First-principles data

Q: What does HSE06 give for CsBrF₆ [R-3m, #166]?
A: The cell length a is 5.899 Å, the lattice parameter c is 16.12 Å, the volumetric mass density is 3.352 g/cm^3, the average nearest-neighbor distance ⟨dNN⟩ is 2.049 Å, the distance from cesium to the closest atom in its first coordination shell is 3.364 Å and the largest Cs–ligand distance in the first coordination shell is 3.364 Å.